Computed values

Ag2HgGeTe2S2 (Fmm2)
functional: r2SCAN+rVV10
wavelength at the reflectance minimum: 390 nm
reflectivity at the dip: 28 %

BPSe4 (I-4)
functional: r2SCAN meta-GGA
electron DOS effective mass: 1.1 m₀
electron effective density of states (Nc) at room temperature: 2.8e+19 cm^-3
CB1–CB2 separation: 1.20 eV
m_h: 0.52 m₀
hole density-of-states effective mass: 0.52 m₀
effective density of states at the valence band edge at room temperature: 9.4e+18 cm^-3

Fe2 Na4 O5 (P2_1/c)
functional: r2SCAN meta-GGA
critical temperature for antiferromagnetic order: 401 K
T_MF: 1050 K
Weiss constant θ: -1040 K
magnon band width: 116 meV
highest magnon speed: 40 km/s
lowest magnon propagation speed: 4.3 km/s

Ir1 La1 Sc1 (Pnma)
functional: r2SCAN meta-GGA
size of the Sc NMR quadrupolar coupling C_Q: 6.99 MHz
position of the highest-frequency peak in the scandium NQR spectrum: 1.35 MHz

As1 Ba2 Ga1 Ge1 (P2_1/m)
functional: r2SCAN+rVV10
elastic constant C11: 32.5 GPa
elastic constant C12: 14.5 GPa
elastic constant C13: 23.8 GPa
elastic constant C22: 80.2 GPa
elastic constant C23: 18.4 GPa
elastic constant C33: 52.5 GPa

Ag3 Cs1 F6 (P1)
functional: r2SCAN meta-GGA
energy above hull (E_hull): 40 meV per atom
cohesive energy (E_coh): 3.09 eV atom⁻¹
ρ_calc: 5.58 g/cm3

Ge1 Hf3 N1 (Cmcm)
functional: r2SCAN meta-GGA
ε″ (interband, 0.5 eV): 47
ε″ (interband, 0.75 eV): 32
ε″ (interband, 1 eV): 29
ε″ (interband, 1.25 eV): 26
ε″ (interband, 1.5 eV): 22
ε″ (interband, 2 eV): 17

Co1 Ga1 Ni1 O4 (P4_122)
functional: r2SCAN+U
Pugh's ratio B/G: 2.23
longitudinal sound velocity: 7.36 km/s
shear wave velocity: 3.90 km/s
average elastic wave velocity v_m: 4.36 km/s
Debye temperature: 609 K
κ_min: 1.9 W/m·K

Ca1 Rh9 Y2 (R-3m)
functional: r2SCAN meta-GGA
mean Ca Bader volume: 12.7 Å^3
mean Y Bader volume: 14.6 Å^3
mean Rh Bader volume: 18.2 Å^3

Co1 Ni3 (Pmm2)
functional: r2SCAN meta-GGA
formation enthalpy: 0.02 eV atom⁻¹

F4 Sn1 Zn1 (P-1)
functional: r2SCAN meta-GGA
EFG tensor eigenvalue V_zz for Sn: -19.2 ×10²¹ V/m²
EFG asymmetry parameter η at the Sn site: 0.27

Nb1 Pt7 (C2/m)
functional: r2SCAN meta-GGA
unscreened Drude plasma energy: 3.80 eV
lowest principal unscreened plasma frequency: 3.38 eV
localised surface plasmon Q factor (−ε_1/ε_2) for 633 nm light: 0.30
solar absorptivity of the opaque material: 30 %
light transmittance τ_v of a 10 nm layer: 12 %
width of the hyperbolic region: 0.00 eV